Calculated properties

At the PBEsol ΔSCF on r2SCAN+rVV10 geometries level, an As atom (bonded to 3 H, and to Hf of the surface) of intact adsorbed AsH3 on amorphous HfO2 with 6.7 F atoms/nm² (coverage 0.84 per nm²) (remark: its lab check passed, but had no case like this; one small patch, and a learned potential made the glass; the surface is metastable, as it has a lower form; its calibration, in a metal, may not carry over; a bond of the surface opens) shows an As 3d5/2 core-level binding energy (CLBE, from the surface's pre-adsorption vacuum level, aligned to one measured peak) of 48.94 eV.

According to PBEsol ΔSCF on r2SCAN+rVV10 geometries, a surface As atom (bonded to 3 Ga, and to Al of the adsorbate; 0.1 Å below the adsorbate-free surface's top heavy atom; one of 2 alike) beside the adsorbed product of the step AlMe3 → AlMe2* + Me* on bare GaAs(110) (coverage 0.74 per nm²) (remark: its lab check passed, but had no case like this; its calibration, in a metal, may not carry over; the product may have lower forms) has an As 3d5/2 core-level binding energy (CLBE, from the surface's pre-adsorption vacuum level, aligned to one measured peak) of 45.69 eV.

At the r2SCAN ΔSCF on r2SCAN+rVV10 geometries level, an As atom (bonded to 3 H, and to Ti of the surface) of intact adsorbed AsH3 on bare TiO2 anatase (101) surface (coverage 0.86 per nm²) (remark: its lab check passed, but had no case like this; its calibration, in a metal, may not carry over) shows an As 3d5/2 core-level binding energy (CLBE, from the surface's pre-adsorption vacuum level, aligned to one measured peak) of 48.52 eV.